DFT results

Q: What does r2SCAN on r2SCAN+rVV10 geometries give for a surface Cu atom (bonded to 8 Cu, and to C of the adsorbate; 0.1 Å above the adsorbate-free surface's top heavy atom; one of 2 alike) beside intact adsorbed aniline on adsorbate-free Cu (100) facet (0.99 nm⁻² coverage)?
A: The Bader effective charge of copper in the ground state is 0.07 e, the Cu Bader charge (core-hole state, incl. hole charge) is 0.54 e and the initial-state Cu 2p3/2 CLS range over like atoms (max − min) is 0.12 eV.

Task: estimate the r2SCAN on r2SCAN+rVV10 geometries result for a surface Cu atom (bonded to H and O; 0.8 Å below the adsorbate-free surface's top heavy atom) beside reacted trisilylamine (split into H8NSi3 (on Cu and O) and H (on Cu)) on bare Cu2O(111) (coverage 0.81 per nm²) (remark: another termination may be more stable; the surface is metastable, as it has a lower form; other products may be lower).
Answer: Bader effective charge of copper in the ground state 0.40 e and Cu Bader charge (core-hole state, incl. hole charge) 0.92 e